r2SCAN+rVV10 predicts that ZrO$_2$ (polar orthorhombic Pca2₁) doped with Sc on 12.5% of the cation sublattice and charge-balanced by vacancies on 3.12% of O sites ((001) film at +2% biaxial strain, one quasi-random Zr28Sc4O62 cell, lowest unconstrained path found for polarization reversal in 32 formula units) (remark: the polar phase is strongly distorted) has a volume per cation site (TS) of 34.77 Å³ and a calculated electronic band gap (at the transition state) of 4.3 eV.

r2SCAN+rVV10 predicts that the reaction Sc* + 3 F* + 2 CO(g) → Sc vacancy + ScF3(CO)2(g) at a top Sc atom (originally bonded to 6 F) on ScF3(100) at its sixfold site (1.62 nm² cell) (remark: not checked against measurements; includes a rearrangement of the surface; the vacancy's form may be peculiar to r2SCAN+rVV10) has an overall reaction energy, normalised to the number of atoms removed of 3.44 eV.

r2SCAN ΔSCF gives an In atom (with a share of the trapped electrons; neighbours O at 2.12, 2.24, 2.33 and 2.45 Å; nearest metal In at 2.99 Å; 2.13 Å from the defect) at an O vacancy holding one H (charge -1; as H on metal; the missing O was bonded to 4 In; nearest metals In at 1.5 Å, In at 2.1 Å, In at 2.2 Å, In at 2.5 Å and Zn at 3.7 Å) in amorphous In-Ga-Zn oxide (In:Ga:Zn = 5:1:6) (remark: not checked against measurements; a learned potential made the glass; it may ionize in a larger cell; metals trap two of the electrons, and in HSE06 such forms are almost never as stable as charge +1; without the cell's charged background, about 0.2 eV higher per unit of positive charge) an In 3d core-level shift (CLS) from the mean In binding energy in the pristine film of -0.54 eV.

HSE06 on r2SCAN geometries predicts that an O atom (bonded to 1 In and 2 Ga; 3.95 Å from the defect) at interstitial H (charge +1; as a hydroxyl; nearest metals Ga at 2.3 Å, In at 2.5 Å, In at 2.5 Å, Ga at 2.6 Å and Ga at 2.8 Å) in amorphous oxide with a metal composition of In:Ga:Zn = 1:4:1 (remark: such values missed their lab check; a learned potential made the glass) has a NQCC C_Q for ¹⁷O of 5.60 MHz.

RPBE//rev-vdW-DF2 gives the reaction 2 Ni(PF3)4(g) + 3/2 [Al(N(CH3)2)3]2(g) → Ni2Al3(s) + 8 PF3(g) + 9 CH3NCH2(g) + 9/2 H2(g) (remark: this method missed its lab check, putting depositions too far uphill) a reaction energy from total electronic energies of 11.70 eV, a Gibbs free energy of reaction at 200 °C and 1 bar partial pressure of each gas of -4.03 eV, a Gibbs free energy of reaction at 300 °C and 1 bar partial pressure of each gas of -6.85 eV and a Gibbs free energy of reaction at 400 °C and 1 bar partial pressure of each gas of -9.65 eV.

r2SCAN-D4/SMD//B3LYP-D4 with no outer waters predicts that the aqueous conversion of [Fe(C3H4N2)2(H2O)4]²⁺ (octahedral, quintet, ligand bound by 2 ring N, protonated at ring N ×2) to [Fe(C3H4N2)2(H2O)3]²⁺ (trigonal bipyramidal, quintet, ligand bound by 2 ring N, protonated at ring N ×2) (balanced by liquid water; ligand, in any protonation state: imidazole) (remark: not checked against measurements) has a ΔG°(25 °C) of 9.3 kJ mol⁻¹.

hybrid DFT (HSE06) gives Na on Mo's site in 2H-MoTe2 [P63/mmc] a d$_{NN}$(Na–Te) at q = 0 of 2.87 angstrom, a displacement of Na from the lattice site in charge state 0 of 0.17 angstrom, a d$_{NN}$(Na–Te) at q = -1 of 2.85 angstrom, a displacement of Na from the lattice site in charge state -1 of 0.17 angstrom, a d$_{NN}$(Na–Te) at q = -2 of 2.84 angstrom and a displacement of Na from the lattice site in charge state -2 of 0.18 angstrom.

HISS gives Fe on Ti's site in rutile TiO2 [P42/mnm] (net spin 4 μB at charge +2 and 3 μB at charge +1) (remark: one charge is never the lowest (negative U); the spin is unsure; a lower electronic state was found; depends on the cell's size; such values missed their lab check) a spectral width of the emission at T = 0 K (e⁻ capture, initial q = +2) of 0.54 eV.

harmonic transition-state theory on optB88-vdW//rev-vdW-DF2 gives the elementary step Ir(CH$_2$CHCH$_2$)(CO)$_3$* → Ir(CH$_2$CCH$_2$)(CO)$_3$* + H* on NH-covered Ir(111) with 5.6 preadsorbed NH per nm² (1.61 nm² cell) (remark: the same calculation in rev-vdW-DF2 missed its lab check on clean surfaces' barriers; the layer has a lower arrangement that the search missed; the layer rearranges into a higher form than its reference, and a lower one may exist; the search may have missed a lower arrangement of the layer; may be too fast, as any rise to the separated fragments isn't counted) a log10(reaction probability per collision from the gas) at 300 °C, site blocking by the layer ignored of 0.0.

DD-RSH-CAM gives K on Al's site in MgAl2O4 spinel [Fd-3m] a ZPL position for electron capture by a center of charge -1 of 5.76 eV, a relaxation energy E$_{rel}$ (electron capture, initial charge -1) of 1.50 eV, an average vibrational quantum for electron capture by a centre of charge -1 of 71 meV, a lower-bound Huang-Rhys factor for capture of an electron by the defect with charge -1 of 21.1, a classical nonradiative multiphonon (NMP) barrier for electron capture in charge state -1 of 3.02 eV and an E$_{em}$ (radiative e⁻ capture, initial charge -1) of 4.26 eV.

rev-vdW-DF2 gives single Hf atom on free-standing ML 1H-NbS$_2$ with one empty S column (remark: the same calculation in r2SCAN+rVV10 missed its lab check) an energy at the top of the pass-through barrier, relative to the atom far from the sheet of -5.61 eV, a transition-state energy for passing through the sheet, relative to bulk Hf of 0.87 eV and a ΔE$_{TS}$ for passing through the sheet (ref. adatom on pristine sheet) of 2.11 eV.

DFT (r2SCAN) predicts that an In atom (bonded to 4 O; to 5 O without the defect; 2.61 Å from the defect) at an O vacancy holding two H (charge +2; as one H on metal and a hydroxyl; the missing O was bonded to 1 In, 1 Ga and 2 Zn; nearest metals Ga at 1.9 Å, Zn at 2.0 Å, In at 2.6 Å, Ga at 3.3 Å and Zn at 3.5 Å) in amorphous In-Ga-Zn oxide (In:Ga:Zn = 1:1:4) (remark: not checked against measurements; a learned potential made the glass; the structure isn't a minimum in HSE06; without the cell's charged background, about 0.2 eV higher per unit of positive charge; with the core hole its sign may differ) has an initial-state contribution to the In 1s binding energy shift from the average over In atoms in the defect-free film of 0.56 eV and an In 1s binding energy shift in the initial-state approximation, relative to the same atom without the defect of 0.27 eV.

LAK on r2SCAN geometries predicts that an In atom (bonded to 5 O; 3.88 Å from the defect) at interstitial H (charge -1; as H on metal; nearest metals Zn at 1.8 Å, In at 1.9 Å, Ga at 2.6 Å, Ga at 3.0 Å and In at 3.0 Å) in amorphous oxide with a metal composition of In:Ga:Zn = 3:2:1 (remark: such values missed their lab check, which had only other elements; a learned potential made the glass; usually not the lowest form at this charge) has a ¹¹⁵In quadrupole coupling C_Q (eQV_zz/h) of -130 MHz.

DFT (r2SCAN) gives an O atom (bonded to 1 In and 3 Zn; 2.95 Å from the defect) at an O vacancy holding two H (charge 0; as two H on metals; the missing O was bonded to 2 In and 1 Zn; nearest metals Zn at 1.8 Å, In at 1.9 Å, In at 2.4 Å, In at 3.1 Å and Zn at 3.6 Å) in amorphous In-Zn-O with In:Zn = 1:2 (remark: such values missed their lab check; a learned potential made the glass) a NQCC C_Q for ¹⁷O of 2.78 MHz and an EFG tensor asymmetry of 0.80.

HSE06 on r2SCAN geometries gives an O atom (bonded to 4 In; 3.42 Å from the defect) at an O vacancy with one H 3.5 Å away (charge -1; as H on metal; the missing O was bonded to 2 In and 1 Ga; the metals nearest to the vacant site are In at 1.7 Å, In at 1.8 Å, In at 2.1 Å, In at 3.0 Å and In at 3.6 Å) in amorphous oxide with a metal composition of In:Ga:Zn = 4:1:1 (remark: such values missed their lab check; a learned potential made the glass; it may ionize in a larger cell; metals trap two of the electrons, and in HSE06 such forms are almost never as stable as charge +1; the sign means little, as η is near 1) a NQCC C_Q for ¹⁷O of 3.11 MHz.

DFT (r2SCAN) gives Al on Ge's site next to F on O's site in α-quartz GeO2 [P3121] (charge 0) a 3-atom average of the O net atomic charge (Bader) at 2.1 Å from the defect center of -1.41 e, a Bader effective charge of an individual Ge atom at a distance of 2.6 Å from the defect center of 2.54 e, a Bader effective charge of an individual O atom at a distance of 3.0 Å from the defect center of -1.24 e, a Bader effective charge of an individual O atom at a distance of 3.1 Å from the defect center of -1.25 e, a Bader effective charge of an individual Ge atom at a distance of 3.2 Å from the defect center of 2.52 e and a Bader effective charge of an individual O atom at a distance of 3.4 Å from the defect center of -1.27 e.

RPBE//rev-vdW-DF2 gives MoCl$_5$ adsorbed on the Mo(321) surface precovered with 7.2 × 10^14 CH$_3$/cm² (1.11 nm² cell) (remark: the same calculation in rev-vdW-DF2 missed its lab check on clean surfaces; the layer rearranges into a higher form than its reference, and a lower one may exist; an adsorbed state may be short-lived; it may split as it lands; the search may have missed a lower arrangement of the layer) an adsorption energy penalty vs. the clean surface (positive = weaker binding) of 5.51 eV.

r2SCAN ΔSCF on r2SCAN+rVV10 geometries gives a C atom (in C4H9S; bonded to 2 H and 2 C; one of 2 alike) of reacted BuSH (split into C4H9S (on Co) and H (on Co)) on bare Co(0001) (coverage 1.19 per nm²) (remark: not checked against measurements; other products may be lower; the hole is probably overscreened in this small cell) a core-level C 1s binding-energy shift (relative to C bonded to 2 H and 2 C in gaseous BuSH, the lower in binding energy of 2 such, after adding the adsorbate-free surface's work function) of -1.01 eV, an initial-state part of the C 1s shift (relative to C bonded to 2 H and 2 C in gaseous BuSH, the lower in binding energy of 2 such, after adding the adsorbate-free surface's work function) of 0.73 eV and a final-state (screening) part of the C 1s shift (relative to C bonded to 2 H and 2 C in gaseous BuSH, the lower in binding energy of 2 such, after adding the adsorbate-free surface's work function) of -1.74 eV.

DFT (r2SCAN) predicts that Rh migration by the vacancy mechanism in RuTi [Pm-3m] (on Ru's site, paired with a vacancy of Ru) has a Bader charge of Rh in the lowest-energy configuration of -1.70 e, a magnetic moment of Rh in the lowest-energy state of 0 μB, a relaxation volume in the lowest-energy state of -3.2 Å³, a closest Rh-Ti contact in the lowest-energy structure of 2.66 angstrom and a closest Rh-Ru contact in the lowest-energy structure of 3.05 angstrom.

DFT (r2SCAN) predicts that $\mathrm{Va_{Be}}$ in wurtzite BeO [P6$_3$mc] (net spin 3 μB at charge +1 and 2 μB at charge 0) has a ΔQ (+1/0) of 0.57 amu^½ Å and a maximum ionic displacement between the +1 and 0 charge states of 0.06 angstrom.

hybrid DFT (HSE06) gives a substitutional vanadium dopant in α-Ge (at the measured lattice, charge -1, spin 1, about Td symmetry, nucleus: V with 4 Ge at 2.46 to 2.47 Å, part of the defect and with the most spin) (remark: not checked against measurements) a ⁵¹V nuclear quadrupole coupling constant (NQCC) of 0.00 MHz.

optB88-vdW//rev-vdW-DF2 gives *SiHBr$_2$ → *SiBr$_2$ + *H on Mo$_5$Si$_3$(110) (Si-terminated) (remark: the same calculation in rev-vdW-DF2 missed its lab check) a reaction barrier measured from the adsorbed reactant of 0.69 eV.

HSE06 ΔSCF on r2SCAN+rVV10 geometries gives a surface O atom (bonded to H and 2 Hf; accepting an H bond from O; 0.2 Å below the adsorbate-free surface's top heavy atom) beside reacted HF (split into F (on Hf) and H (on O)) on hydroxyl-covered monoclinic HfO$_2$(001) with a bridging OH density of 7.6 × 10¹⁴ cm⁻² (coverage 0.95 per nm²) (remark: its lab check passed, but had no case like this; other products may be lower) a binding energy E$_b$ of the oxygen 1s level with respect to the vacuum level of the surface without adsorbates (calibrated to one measured line) of 537.23 eV and an O 1s CLS relative to the substrate component of 1.91 eV.

PBEsol on r2SCAN+rVV10 geometries gives a slab model of the orthorhombic Pca21 Hf$_{0.5}$Zr$_{0.5}$O$_2$ (101) surface (free-standing, 8 cation layers) (polar axis c, Hf and Zr in alternate planes, with 1 × (O replaced by 2 Cl) on each face per 37 Å² cell) (remark: not checked against measurements) a polymorph energy of the bulk from which the slab was cut, measured from the monoclinic (P21/c) bulk of 55.2 meV per cation.

ωB97M-V/C-PCM//B3LYP-D4 gives the reaction of H$_3$O⁺(aq) with the In$_2$O$_3$ model cluster In(OH)F(H$_2$O)-OIn(OH)$_2$(H$_2$O) that hydrolyzes the In–O bond (3 further explicit waters, etchant at 1 mol/L, hydrolysis) (remark: this method missed its lab check; the metal has fewer neighbors than in many solids, so may react far more easily than its film; the metal may hold too few waters; ωB97M-V's barriers on metals are below measured ones; forms with a further bridge, which can be much lower, were left out) a free energy of activation ΔG$_{act}$ (25 °C, max. rise from reactants or any prior minimum) of 44.1 kJ mol⁻¹ and a log10(k$_{Eyring}$/s⁻¹) per bond at 25 °C with 1 mol/L etchant of 5.1.

RPBE on rescaled r2SCAN geometries predicts that a freestanding 4.06 nm (110) film of cubic ScAl [Pm$\bar{3}$m] (17 atomic layers, 300 K, current along [001]) (remark: not checked against measurements) has a width-normalised Sharvin conductance G$_{Sh}$/W of 19.5 G₀/nm, a ballistic conductance per unit cross-sectional area of 0.369 ×10¹⁵ S/m², a ballistic conductance per unit area normalised by its bulk value of 0.973 and a bulk-normalized conductivity (CRTA, same τ as bulk) of 0.881.

PBEsol on rescaled r2SCAN geometries predicts that $\mathrm{O_{i}}$ in tetragonal MoSi$_2$ [I4/mmm] (under 1 bar each of H2O and H2, if no compound forms) (remark: not checked against measurements) has a log₁₀ c$_{eq}$ (dissolved O atoms per host atom, T = 100 °C) of -47.9, a log₁₀ c$_{eq}$ (dissolved O atoms per host atom, T = 400 °C) of -27.5 and a log₁₀ c$_{eq}$ (dissolved O atoms per host atom, T = 800 °C) of -17.9.

HSE06 on r2SCAN+rVV10 geometries gives wurtzite GaN alloyed with Zn and Ti at 16.7% and 16.7% of the cation sites, respectively ((0001) film at 0% biaxial strain, one quasi-random Ga32Zn8Ti8N48 cell, lowest unconstrained path found for polarization reversal in 48 formula units) (remark: not checked against measurements) an activation barrier for ferroelectric switching of 90.8 meV per formula unit.

PBE0-D3(BJ)//ωB97X-D3(BJ) gives the reactant complex of the gas-phase insertion IrH(PF3)4 + SiH2 → Ir(SiH3)(PF3)4 (singlet) (remark: not checked against measurements) an enthalpy change from the free reactants at 298 K of -75.0 kJ mol⁻¹.

DFT (r2SCAN) gives in-plane diffusion of the H interstitial within the (131) twin boundary in C54 TiSi$_2$ (with a the shortest axis and c the longest) (remark: not checked against measurements) a ΔE$_m$ ([10$\bar{1}$]) of 0.77 eV, an in-plane hopping barrier perpendicular to [10$\bar{1}$] of 0.78 eV, a minimum migration barrier over directions, relative to the bulk value of 0.38 eV and a migration barrier in the easiest direction minus the bulk's, plus the segregation energy of 0.10 eV.

hybrid DFT (HSE06) predicts that the $\mathrm{O_{i}}$-$\mathrm{H_{i}}$ associate in cubic Y$_2$O$_3$ (charge 0, spin 1/2, about C1 symmetry, nucleus: O with 4 Y at 2.25 to 2.30 Å, 2.77 Å from the atom with the most spin) (remark: this charge is never the stable one) has an isotropic hyperfine interaction with the oxygen-17 nucleus of -6.88 MHz, an anisotropic part b of the ¹⁷O hyperfine interaction (A∥ = a$_{iso}$ + 2b) of -5.62 MHz, a ¹⁷O quadrupolar coupling constant C$_Q$ of -0.82 MHz, an asymmetry parameter of the electric-field-gradient (EFG) tensor of 0.33, a Voronoi spin population of the atom of 0.031 electrons and a PAW-sphere s spin population of the atom of 0.001 electrons.

hybrid DFT (HSE06) gives C on Hf's site near the interface of monoclinic HfO2(001) on amorphous SiO2 (0.4 Å into the monoclinic HfO2 from interface 2, at a site bonded to 7 O) (remark: one site in one model; this method missed its lab check) an a$_{iso}$ (17O, atom with the most spin, q = +1) of -45.0 MHz.